Computed values

[r²SCAN] lithium iron(III) diphosphate (LiFeP2O7) (space group No. 4): total magnetic moment per atom = 0.00 Bohr magnetons per atom
[DFT-LDA] SnFeGe (space group No. 46), antiferromagnetic order between adjacent (110) planes: total magnetic moment per atom = 0.00 Bohr magnetons per atom
[GGA-PBE] CsCrP2Se7 (space group No. 5), at 0.5 gigapascals: total magnetic moment per atom = 0.27 Bohr magnetons per atom
[WC] MnFePdPt (space group No. 25) (remark: not the ground state): total magnetic moment per atom = 1.82 Bohr magnetons per atom